Simulation summary

Calculations on the B–Ca complex ($\mathrm{B_{Al}}$–$\mathrm{Ca_{Al}}$) in AlN (charge 0, spin 1/2, about Cs symmetry, nucleus: Al with 4 N at 1.82 to 1.91 Å, 1.91 Å from the atom with the most spin, mean of 2 alike) with r2SCAN on HSE06 geometries yield a ²⁷Al C$_{Q}$ of 5.11 MHz and a Voronoi atomic spin population ρ of -0.002 electrons.

With PBEsol on HSE06 geometries, we obtain for a Mn dopant on an Al site in α-Al$_{2}$O$_{3}$ [R$\bar{3}$c] (charge -1, spin 5/2, about C3 symmetry, nucleus: Al with 6 O at 1.81 to 1.98 Å, 3.63 Å from the atom with the most spin, mean of 3 alike) a ²⁷Al C$_{Q}$ of -4.00 MHz and a Voronoi atomic spin population ρ of 0.003 electrons.